a single Mg adatom at a B step (with a triangular microfacet) of Ru(0001); DFT-PBEsol; E(step foot) − E(terrace): -0.463 eV
amorphous mixed oxide of indium, gallium and zinc in the atomic proportions 1:1:4, Zn atom (neighbours O at 1.91, 2.03 and 2.04 Å; H at 1.73 Å; nearest metal In at 3.13 Å; 1.58 Å from the defect) at an O vacancy holding one H (charge 0; as H on metal; the missing O was bonded to 1 In and 2 Zn; nearest metals Zn at 1.6 Å, In at 2.1 Å, In at 2.5 Å, Ga at 3.0 Å and Zn at 3.0 Å); HSE06 on r2SCAN geometries (remark: not checked against measurements; a learned potential made the glass; the isotropic part lacks core polarization; this form is never the stable one in HSE06); isotropic ⁶⁷Zn hyperfine coupling constant: -7.6 MHz; principal value of A(⁶⁷Zn) with the smallest magnitude: -5.5 MHz; principal ⁶⁷Zn hyperfine coupling constant of intermediate magnitude: -7.6 MHz; ⁶⁷Zn HFC tensor principal value of greatest magnitude: -9.9 MHz
aqueous Sc–N cleavage intermediate of ScCl₂(H₂O)-NHSc(OH)₂(H₂O) (cluster model for ScN) with HF as the attacking reagent, 3 further explicit waters, etchant at 1 mol/L, a path on which the metal first binds the new group; at this point: with the bond whole and a new group other than water on the metal; B3LYP-D4/C-PCM; Sc–N(leaving group) distance: 2.173 angstrom; length of the new Sc-F bond: 1.981 angstrom; entering group–reaction centre–leaving group bond angle: 98 °
acid hydrolysis of the Si–F bond in Si(OH)₃-F by aqueous H₃O⁺, no further explicit waters, etchant at 1 mol/L, associative path; r2SCAN-D4/SMD//B3LYP-D4 (remark: this method missed its lab check; with so few waters the barrier may be far off); effective activation Gibbs energy at 25 °C (maximum rise above the lowest preceding minimum, reactants included): 133.5 kJ/mol; log10 k (Eyring, per bond, k in s⁻¹, 25 °C, 1 M etchant): -10.6
amorphous InGaZnO4, O atom (of a hydroxyl; neighbours Ga at 1.88 Å (which has 4 O), In at 2.23 Å (6 O); H at 0.992 Å; 0.99 Å from the defect) at interstitial H (charge +1; as a hydroxyl; nearest metals Ga at 2.5 Å, Ga at 2.5 Å, In at 2.8 Å, In at 2.8 Å and Ga at 3.2 Å), 1 eV broadening, energy scale calibrated to ZnO's measured peak; r2SCAN with a full core hole (remark: such values missed their lab check; a learned potential made the glass; includes a lasting rearrangement of the glass); oxygen K-edge photoabsorption onset (defined by σ reaching 0.25 Mb): 533.34 eV; center of mass of the O K-edge XAS spectrum between 528 and 548 eV: 539.61 eV; position of the 1st of 3 absorption peaks at the O K edge: 534.5 eV; O K-edge XAS peak position (peak 2 of 3): 539.2 eV; O K-edge photoabsorption peak location (no. 3 of 3): 545.3 eV
SiO₂-covered Si(110), Si atom (bonded to 3 O at 1.62 to 1.65 Å and 1 Si at 2.43 Å; 1.4 Å from the defect's centre; 4.4 Å into the amorphous SiO2 from the interface) at an O vacancy (charge 0; 3.4 Å into the amorphous SiO2 from the interface) in a stack; DFT-HSE06 (remark: one small model of the interface); net charge on Si from ground-state IAO population analysis: 1.38 e
amorphous mixed oxide of indium, gallium and zinc in the atomic proportions 1:2:1, O atom (neighbours Ga at 1.84 Å (which has 5 O), Ga at 1.86 Å (5 O), Zn at 2.08 Å (5 O), Zn at 2.09 Å (4 O)), defect-free, quenched sample 5, 1 eV broadening, energy scale calibrated to ZnO's measured peak; r2SCAN with half a core hole (remark: not checked against measurements; a learned potential made the glass); oxygen K-edge photoabsorption cross section at peak 1 of 2: 0.83 Mb; O K-edge absorption cross section at the 2nd of 2 peaks: 1.15 Mb
A-type lanthanum(III) oxide, complex formed by a vacancy on the O sublattice and a Si-for-La substitution, charge +1, on the O site with 4 La at 2.37 to 2.45 Å, atom: O with 1 Si at 1.74 Å and 3 La at 2.39 to 2.41 Å, 1.7 Å from the defect; r2SCAN ΔSCF (remark: such values missed their lab check); O 1s BE shift referenced to the same crystallographic site in the pristine host: 1.02 eV; O 1s core-level shift with respect to the site-averaged pristine bulk value: 1.15 eV; initial-state contribution to the O 1s core-level shift relative to the same site in the perfect crystal: 0.66 eV; final-state contribution to the O 1s core-level shift relative to the same site in the perfect crystal: 0.36 eV
hydroxylated α-Al₂O₃(0001) surface with 15.3 bridging OH groups per nm², Ga atom (in Cl3Ga; bonded to 3 Cl, and to O of the surface; one of 2 alike) of reacted Ga2Cl6 (split into 2 × Cl3Ga (on O)), coverage 0.73 per nm²; r2SCAN ΔSCF on r2SCAN+rVV10 geometries (remark: its lab check passed, but had no case like this; its calibration, in a metal, may not carry over; other products may be lower); Ga 2p3/2 BE (vs. E_vac of the adsorbate-free surface, one-point calibration to experiment): 1122.81 eV
amorphous oxide of Ga and Zn in the atomic ratio 2:1, O atom (bonded to 1 Ga and 3 Zn; 2.84 Å from the defect) at an O vacancy holding one H (charge +1; as H on metal; the missing O was bonded to 2 Ga and 2 Zn; nearest metals Zn at 1.9 Å, Ga at 1.9 Å, Zn at 2.4 Å, Ga at 2.4 Å and Zn at 3.4 Å); LAK on r2SCAN geometries (remark: such values missed their lab check; a learned potential made the glass); ¹⁷O QCC (C_Q): 1.53 MHz
beta-silicon nitride [P6₃/m], complex formed by a P-for-Si substitution and a Mg-for-Si substitution, charge 0, spin 1/2, about C1 symmetry, nucleus: Si with 4 N at 1.73 to 1.74 Å, 3.31 Å from the atom with the most spin; DFT-HSE06 (remark: the isotropic part lacks core polarization); ²⁹Si A-tensor principal component of least magnitude: 3.36 MHz; intermediate-magnitude principal value of the ²⁹Si hyperfine tensor: 4.84 MHz; largest-magnitude principal value of the ²⁹Si hyperfine tensor: 4.99 MHz
otherwise clean InAs(110) surface, reaction H* + H* → H2(g) (recombinative desorption) at two top atoms that face each other across a trough (In-H and As-H), 1.57 nm² cell; r2SCAN+rVV10; Bader charge of the reacting In atom at the transition state: 0.84 e; Bader charge of the reacting As atom at the transition state: -0.58 e